DFT results

| formula | system | theory | remark | result |
|---|---|---|---|---|
| Pca2₁ Hf0.5Zr0.5O2 with Sc on 6.25% and W on 3.12% of the cation sites | zero stress, single Zr15Hf14Sc2WO64 SQS cell, homogeneous polarization switching with polar and spacer layers interchanged | r2SCAN+rVV10 | another path to the same state is lower | volume per cation site at the transition state 35.54 Å3; theoretical band-gap energy (at the transition state) 3.36 eV |
| polar orthorhombic (Pca21) ZrO2 with Se on 6.25% of the anion sites | no applied stress, Zr32O60Se4 supercell, polarization reversed uniformly by way of the tetragonal phase | r2SCAN+rVV10 | the tetragonal structure is no minimum here, so the path may pass by others | volume per cation site at the transition state 37.00 Å3; theoretical band-gap energy (at the transition state) 2.29 eV |
| layered hexagonal (held flat) AlN with Y on 25% of the cation sites, with the dopants filling adjacent basal planes in turn | stress-free, Al36Y12N48 cell | r2SCAN+rVV10 | - | V/N_cation 23.77 Å3; lattice constant ratio (c/a) 1.189 |
| tetragonal (P42/nmc) ZrO2 with Mg on 6.25% of the cation sites and Ta on 12.5% of the cation sites | stress-free, one quasi-random Zr26Ta4Mg2O64 cell | r2SCAN+rVV10 | - | V/N_cation 33.29 Å3 |